Calculated properties

| formula | space group | system | functional | remark | result |
|---|---|---|---|---|---|
| FeCo2NiB4 | Pm | - | GGA-PBEsol | doubtful | density of states within about 0.2 eV of the Fermi level 0.244 states/eV per atom |
| tantalum niobium vanadium nitride (TaNbVN3) | No. 156 | uniaxial [0001] strain of -1.5% | DFT-LDA | - | density of states within about 0.2 eV of the Fermi level 0.150 states/eV per atom; energy relative to the unstrained cell 5.955 meV/atom; uniaxial stress, positive in tension -12.71 GPa |
| CaHg5 intermetallic | No. 191 | - | GGA-PBEsol | - | density of states within about 0.2 eV of the Fermi level 0.378 states/eV per atom |
| hafnium titanium niobium nitride (HfTiNbN3) | No. 107 | - | revPBE | - | density of states within about 0.2 eV of the Fermi level 0.367 states/eV per atom |
| lead strontium ruthenium oxide (PbSrRu2O6) | No. 225 | - | SCAN | - | density of states within about 0.2 eV of the Fermi level 0.213 states/eV per atom; spin polarisation near the Fermi level -89.45 %; largest spin moment on one atom 1.346 μB |
| VSnSe2S2 | No. 156 | - | DFT-LDA | - | density of states within about 0.2 eV of the Fermi level 0.411 states/eV per atom; spin polarisation near the Fermi level 76.64 %; largest spin moment on one atom 1.090 μB |
| tin phosphide (SnP3) | No. 166 | uniaxial [0001] strain of +4.5% | optB88-vdW | - | density of states within about 0.2 eV of the Fermi level 0.230 states/eV per atom; energy relative to the unstrained cell 4.036 meV/atom; uniaxial stress, positive in tension 1.291 GPa |
| tantalum zirconium sulfide (TaZrS4) | No. 10 | - | PBE+D3(BJ) | - | density of states within about 0.2 eV of the Fermi level 0.353 states/eV per atom |
| lead mercury telluride (PbHgTe2) | No. 166 | - | r2SCAN meta-GGA | - | density of states within about 0.2 eV of the Fermi level 0.309 states/eV per atom; mean Fermi velocity 6.139 10⁵ m/s |
| body-centered cubic Nb | - | - | DFT-LDA | - | density of states within about 0.2 eV of the Fermi level 1.437 states/eV per atom; mean Fermi velocity 5.880 10⁵ m/s |
| TaNbAl6 intermetallic | No. 123 | - | TPSS | - | density of states within about 0.2 eV of the Fermi level 0.129 states/eV per atom |
| TiNbCo2 intermetallic | No. 25 | - | GGA-PBEsol | - | density of states within about 0.2 eV of the Fermi level 0.952 states/eV per atom; mean Fermi velocity 2.547 10⁵ m/s |
| zirconium cobalt silicide (ZrCo3Si4) | No. 25 | - | GGA-PBE | - | density of states within about 0.2 eV of the Fermi level 0.548 states/eV per atom; spin polarisation near the Fermi level -8.29 %; largest spin moment on one atom 0.249 μB |
| Fe3Co intermetallic | No. 65 | uniaxial [010] strain of -3% | DFT-LDA | - | density of states within about 0.2 eV of the Fermi level 0.905 states/eV per atom; mean Fermi velocity 3.122 10⁵ m/s; spin polarisation near the Fermi level -17.60 %; largest spin moment on one atom 2.456 μB |
| zirconium tin oxide (Zr2SnO3) | No. 187 | cell parameters taken from Zr2PbO3 | GGA-PBE | doubtful: it relaxed to a cell whose proportions differ from the given one's by over 8% | density of states within about 0.2 eV of the Fermi level 0.631 states/eV per atom |
| SnSb2S2Te2 | No. 119 | - | r2SCAN meta-GGA | - | density of states within about 0.2 eV of the Fermi level 0.330 states/eV per atom |
| palladium cobalt boride (PdCoB2) | No. 31 | cell parameters taken from FeCoB2 | DFT-LDA | - | density of states within about 0.2 eV of the Fermi level 0.550 states/eV per atom |
| hafnium palladium selenide (HfPdSe4) | No. 10 | (100) biaxial strain, ε = +1% | GGA-PBE | - | density of states within about 0.2 eV of the Fermi level 0.217 states/eV per atom |
| Pt4GeSi3 | No. 160 | - | r2SCAN meta-GGA | - | density of states within about 0.2 eV of the Fermi level 0.203 states/eV per atom |
| rock-salt TiN | - | +2% biaxial strain in (001), no Poisson relaxation | GGA-PBEsol | - | density of states within about 0.2 eV of the Fermi level 0.427 states/eV per atom; mean Fermi velocity 6.991 10⁵ m/s; energy relative to the unstrained cell 16.20 meV/atom; mean in-plane stress, positive in tension 13.37 GPa |
| Cu6AlGe | Pmm2 | - | DFT-LDA | - | density of states within about 0.2 eV of the Fermi level 0.275 states/eV per atom |
| SnZrS2Te2 | - | nanosheet | GGA-PBE | - | density of states within about 0.2 eV of the Fermi level 0.284 states/eV per atom |
| CsCl-type HfCo | - | - | GGA-PBE | not the ground state; doubtful | density of states within about 0.2 eV of the Fermi level 0.522 states/eV per atom; spin polarisation near the Fermi level 51.98 %; largest spin moment on one atom 1.176 μB |
| AuInAsI | No. 156 | - | PBEsol+D3 | - | density of states within about 0.2 eV of the Fermi level 0.523 states/eV per atom; mean Fermi velocity 4.849 10⁵ m/s |